Simulation summary

| Compound | Case | Functional | Remark | Result |
|---|---|---|---|---|
| amorphous In-Ga-Zn oxide (In:Ga:Zn = 1:4:1) | metal with a share of the trapped electrons at interstitial H (charge -1; with two electrons trapped on metals) | LAK on r2SCAN geometries | such values missed their lab check; a learned potential made the glass; some sites may ionize in a larger cell; most sites include a lasting rearrangement of the glass; most sites are probably less stable than at charge +1 | mean abs(C_Q) of ⁷¹Ga for 17 sites with Ga as that atom 23.5 MHz; minimum absolute ⁷¹Ga quadrupolar coupling constant C_Q among 17 sites where that atom is Ga 9.0 MHz; maximum magnitude of C_Q(⁷¹Ga) over 17 such Ga sites 34.8 MHz; std. dev. (1σ) of abs(C_Q) for ⁷¹Ga over 17 sites where the atom is Ga 7.5 MHz |
| a-In–Ga–Zn–O with cation ratio In:Ga:Zn = 2:3:1 | metal with a share of the trapped electrons at an O vacancy holding one H (charge -1; with two electrons trapped on metals) | r2SCAN | such values missed their lab check; a learned potential made the glass; some sites may ionize in a larger cell; some sites aren't minima in HSE06; some sites include a lasting rearrangement of the glass; most sites are probably less stable than at charge +1 | mean abs(C_Q) of ⁷¹Ga for 24 sites with Ga as that atom 20.7 MHz; minimum absolute ⁷¹Ga quadrupolar coupling constant C_Q among 24 sites where that atom is Ga 7.3 MHz; maximum magnitude of C_Q(⁷¹Ga) over 24 such Ga sites 35.0 MHz; std. dev. (1σ) of abs(C_Q) for ⁷¹Ga over 24 sites where the atom is Ga 7.5 MHz |